Calculated properties

With HSE06-D3(BJ)//r2SCAN+rVV10, we obtain for the etch step (*O)3Hf(OH) + HF(g) → (*O)3HfF + H2O(g) (HF replacing OH; Hf in place of the reacting Si atom) on hydroxylated α-cristobalite SiO2(101) (4.9 OH/nm², single silanols) (cell area 1.63 nm²) (remark: the saddle covers only a later part of the step) a computed gap of the thin slab with its surface states (at the transition state) of 7.54 eV. Calculations on XeF2/hydroxylated m-HfO2(-111), OH density 2.3 nm⁻² terminal and 2.3 nm⁻² bridging (coverage 0.76 per nm², reacted: split into Xe (on Hf) and 2 × F (on Hf), 2 Xe-F bonds opened) with RPBE-D3//r2SCAN+rVV10 (remark: not checked against measurements; other products may be lower) yield a reactive adsorption energy from the gas (negative if exothermic) of -2.84 eV. Calculations on an unsupported Ø 1.21 nm nanowire with [110] axial orientation, made of IrAl (space group Pm-3m, no. 221) (longitudinal transport at 300 K, one 36-atom Al18Ir18 unit per period) with PBEsol + non-self-consistent spin-orbit coupling on rescaled r2SCAN geometries (remark: not checked against measurements; functionals differ widely on its moments) yield a ballistic conductance of 6.51 G₀, a ballistic conductance per cross-sectional area of 0.443 ×10¹⁵ S/m², a ratio to the bulk's ballistic conductance per area of 1.45 and a ratio to the bulk's conductivity (at the same constant relaxation time) of 0.498. With ωB97M-V//ωB97X-D3(BJ), we obtain for gaseous IrOF2⁺ (cation of: difluorooxoiridium) a ground-state spin multiplicity of 1. Calculations on the gas-phase reaction Al(allyl)Me2 → AlMe2 + allyl with ωB97M(2)//PBE0-D3(BJ) (remark: not checked against measurements) yield a bond dissociation enthalpy at 298 K of 293.5 kJ/mol. With HSE06 on r2SCAN geometries, we obtain for an In atom (bonded to 6 O at 2.07 to 2.49 Å) in a-InGaZnO4 at a low density of 5.53 g/cm³ (defect-free, melt-quenched sample 2) (remark: such values missed their lab check, which had only other elements; a learned potential made the glass) a quadrupole coupling C_Q of ¹¹⁵In of -213 MHz. Calculations on H-covered RuAl(110) at a coverage of 12.0 H atoms/nm², starting from the clean surface (1.00 nm² supercell) with r2SCAN+rVV10 (remark: r2SCAN+rVV10's magnetism here may be an artefact) yield a number of broken back bonds in the cell of 0.0. With HSE06-D3(BJ)//r2SCAN+rVV10, we obtain for the reaction Ni* + 2 Cl* + NH3(g) → NiCl2(NH3)(g) at the added Ni atom (originally bonded to 4 Cl) on NiCl2(10-14) slab with one more NiCl2 unit (1.44 nm² supercell) (remark: not checked against measurements) an overall reaction energy per atom removed of 0.19 eV. With r2SCAN+rVV10, we obtain for N/Cu(110) with 8.4 N atoms nm⁻² adsorbed on the originally clean surface (0.72 nm² supercell) (remark: a rebuilt layer, which a real surface needn't reach; this method missed its lab check on level shifts) a work function of 5.00 eV and a change in work function from the unmodified surface of 0.46 eV. Calculations on HfCl4 adsorbed on a full inhibitor layer of (dimethylamino)trimethylsilane (bound by SiMe3(NMe2) + H* → SiC3H9* + C2H7N; 3.9 per nm²), less one molecule per cell, on a-Ta2O5 with a surface OH coverage of 4.7 per nm² (surface cell area 1.27 nm²) with r2SCAN+rVV10 (remark: not checked against measurements; one patch of a glass that a learned potential made; the slab has a lower form) yield a molecular adsorption energy (negative if bound) of -0.87 eV. Calculations on (cyclopentadienyl)tris(dimethylamido)hafnium adsorbed on a full inhibitor layer of methanesulfonic acid (bound by MeSO3H → CH3SO3* + ½ H2; 5.7 per nm²) on Ru (0001), bare (surface cell area 1.57 nm²) with optB88-vdW//r2SCAN+rVV10 (remark: not checked against measurements) yield a molecular adsorption energy (negative if bound) of -0.92 eV. Calculations on t-HfO2:Al (P42/nmc) with 18.8% Al on the cation sublattice and 4.69% charge-compensating V_O on the O sublattice (fully relaxed Hf26Al6O61 supercell, one special quasi-random structure) with HSE06 (remark: not checked against measurements; the tetragonal cell is distorted, and is tetragonal only on average) yield a computed band gap (counting any defect levels) of 5.7 eV. With r2SCAN, we obtain for the Si-terminated fluorite NiSi2(111) / 7 atomic planes of Ti-terminated rock-salt TiN(111) / Si-terminated fluorite NiSi2(111) junction (written from the bottom layer up, lattice-matched with 7:12:7 surface cells, strains up to 1.9%, close-packed rows misoriented by 11° at the lower interface and 11° at the upper, upper lead a twin of the lower) (remark: this method missed its lab check; an idealized interface) a work of adhesion (between the TiN and the upper NiSi2) of 3.31 J/m². With ωB97X-D3(BJ), we obtain for the reactant complex of the gas-phase ligand exchange MoOCl3 + SiH3N(CH3)2 → MoO(N(CH3)2)Cl2 + SiH3Cl (doublet state) a Si-Cl distance (bond that the reaction forms) of 3.06 Å and a Si-Cl Mayer bond order (bond that the reaction forms) of 0.08. With r2SCAN+rVV10, we obtain for HfO2 in the polar orthorhombic Pca2_1 structure with Mo replacing 6.25% of the cations and 3.12% of the cation sites left empty for charge compensation (zero stress, one Hf29Mo2O64 SQS supercell, coherent switching path through the t-phase) (remark: this method missed its lab check; the tetragonal structure is distorted; real films switch at far lower fields) an intrinsic coercive field from the path's steepest slope (forward) of 19.0 MV/cm and an intrinsic coercive field from the path's steepest slope (backward) of 12.4 MV/cm. With r2SCAN+rVV10//rev-vdW-DF2, we obtain for the reaction Mo(N(CH3)2)3(NH)* + H* → Mo(N(CH3)2)2(NH)* + HN(CH3)2* on Mo/N-terminated β-Mo2N(001) (remark: this method puts whole depositions too far uphill) a reaction energy (each species adsorbed separately) of 0.05 eV. With r2SCAN+rVV10, we obtain for a polar o-phase (Pca21) ZrO2 (111) film with 8 layers of metal ions and vacuum on both sides (polarization axis c, lattice free to relax in plane, areas based on the as-cleaved geometry, adsorbate-free) (remark: not checked against measurements) a spacing between cation layers 7 and 8 (counted from the polarization's positive face) of 2.985 Å. With PBEsol, we obtain for Ruddlesden-Popper-type Sr3Ti2O7 with calcium substituting for 2 of the strontium atoms in 2 formula units (lowest arrangement found, stress-free, space group Cc, the ideal Ruddlesden-Popper cell's axes a ≤ b, single domain at 0 K and fixed strain) (remark: the same calculation in r2SCAN+rVV10 missed its lab check; the cell is polar, so this may be a frozen ferroelectric's response) a mean static permittivity of 69.1, a static permittivity along a of 89.0, a static permittivity along b of 89.0 and a static permittivity along c of 29.2. Calculations on the reaction C6H4N3* + H2 → benzotriazole + H* at a full inhibitor layer of benzotriazole (bound by benzotriazole + OH* → C6H4N3* + H2O; 3.6 per nm²) on a-Al2O3 with a surface OH coverage of 7.2 per nm² (surface cell area 1.11 nm²) with optB88-vdW//r2SCAN+rVV10 (remark: r2SCAN+rVV10 missed its lab check on layers' densities and losses; one patch of a glass that a learned potential made; other bonds change too; the slab has a lower form) yield a transition-state energy (relative to the separated reactants) of 1.62 eV, a reaction energy (from the separated reactants to the adsorbed products) of 0.58 eV, a reaction energy (from the separated reactants to the separated products) of 2.15 eV and a desorption energy of the gaseous product of 1.58 eV. With rev-vdW-DF2, we obtain for the reaction 12 TiAl(s) + AlH(CH3)2(g) → 13/2 TiAl2(s) + 7/2 TiH2(s) + 2 TiC(s) (remark: this method missed its lab check, putting depositions too far uphill) an electronic reaction energy of -7.68 eV, a reaction free energy with each gas at 1 bar (200 °C) of -6.31 eV, a reaction free energy with each gas at 1 bar (300 °C) of -5.96 eV and a reaction free energy with each gas at 1 bar (400 °C) of -5.62 eV. With rev-vdW-DF2//r2SCAN+rVV10, we obtain for the reaction Co* + HCOOH(g) → Co(HCOO)* + 0.5 H2(g) at the added Co atom (originally bonded to 3 Co) on Co(0001) with an adatom (1.31 nm² cell) (remark: not checked against measurements; a state may be metastable) a reaction energy of the ligand's uptake of -1.28 eV. With r2SCAN with semicore states, we obtain for an O atom (bonded to 2 Ga and 1 Zn at 1.84 to 1.98 Å) in amorphous In-Ga-Zn oxide (In:Ga:Zn = 1:2:1) (defect-free, quenched sample 4) (remark: such values missed their lab check; a learned potential made the glass) a quadrupole coupling C_Q of ¹⁷O of 5.32 MHz. With PBE0-D3(BJ)//ωB97X-D3(BJ), we obtain for the gas-phase dissociative ionization e⁻ + SF4 → SF3 + F⁺ + 2 e⁻ (remark: not checked against measurements) a thermochemical threshold energy at 0 K of 21.31 eV. With harmonic transition-state theory on RPBE//rev-vdW-DF2, we obtain for the reaction Mo((CH3)3CN)(N(CH3)2)2* → Mo((CH3)3CN)(N(CH3)2)* + N(CH3)2* on Mo(111) a log10 of the forward rate constant in s⁻¹ (200 °C) of 7.6, a log10 of the forward rate constant in s⁻¹ (300 °C) of 8.5, a log10 of the forward rate constant in s⁻¹ (400 °C) of 9.1 and a log10 of the backward rate constant in s⁻¹ (300 °C, per site at unit coverages) of 4.3.